MgGaAl₁₄ (Amm2)
functional: r²SCAN
remark: metallic, and in good metals electrons carry most of the heat
ratio of bulk to shear moduli (K/G): 2.99
speed of sound (longitudinal): 6.31 km/s
transverse sound velocity: 3.03 km/s
Debye-averaged speed of sound: 3.41 km/s
Debye temperature (ΘD): 400 K
minimum lattice thermal conductivity: 1.1 W/(m·K)